Computed values

formula, functional, smallest bond length between Rh of the adsorbate and Si of the surface [angstrom], nearest-neighbor distance from adsorbate Rh to surface Rh [angstrom], smallest bond length between I of the adsorbate and Rh of the surface [angstrom], maximum Rh-I bond length within the adsorbate [angstrom]
RhI2 adsorbed on Si-terminated MnP-type RhSi(011) (axes b < a < c), rev-vdW-DF2, 2.22, 2.70, 2.84, 2.64